DFT results

We ran PBEsol on HSE06 geometries on Si on Al's site next to interstitial H in theta-Al2O3 [C2/m] (charge +1, spin 1/2, on the Al site with 4 O at a mean 1.77 Å, about C1 symmetry, nucleus: Al with 6 O at 1.86 to 1.99 Å, 4.0 Å from the atom with the most spin) (remark: this charge is never the stable one; the isotropic part lacks core polarization) and found that its isotropic ²⁷Al HFCC is 25.2 MHz and its ²⁷Al anisotropic hyperfine constant b (A∥ = a + 2b) is 1.71 MHz.

We ran DD-PBE0 on HSE06 geometries on a complex of a Li substitutional on Al and a Be substitutional on Al in w-aluminum nitride (charge -1, spin 1, about C1 symmetry, nucleus: Al with 4 N at 1.85 to 1.92 Å, 3.09 Å from the atom with the most spin) (remark: the isotropic part lacks core polarization) and found that its isotropic ²⁷Al HFCC is -13.1 MHz and its ²⁷Al anisotropic hyperfine constant b (A∥ = a + 2b) is 0.51 MHz.